Calculated properties

Calculations on HfZrMo2O10 in P-1 with DFT (PBEsol) (remark: doubtful: it relaxed to a cell whose proportions differ from the given one's by over 8%) yield an atomic volume of 17 Å3/atom.